Computed values

CoScSi2 (#63), compare: mixture / RPBE / volume in RPBE 15.31 Å³ per atom / formation energy in RPBE -0.654 eV per atom
Cl2I2La3O12Y (#18), compare: mixture / RPBE / volume in RPBE 16.76 Å³ per atom / formation energy in RPBE -1.778 eV per atom